Simulation summary

zinc telluride by strained cells' levels (r2SCAN, without spin-orbit coupling) → DP constant for holes 2.3 eV
Ni₃Cu₁₃ (C2/m), (111̄)-oriented surface, treated as non-magnetic by r²SCAN → specific surface energy 1.71 J/m²